[r²SCAN] RuW (Pm-3m, no. 221) (remark: doubtful): magnetic moment = 0.6 Bohr magnetons per atom
[PET-MAD-S 1.6+D3(BJ) (machine-learned potential)] BiAg5Ba2Se3S3 (Cm, no. 8): transverse wave speed cT in a polycrystalline solid = 1.754 km s⁻¹, elastic Debye temperature θD = 201.7 K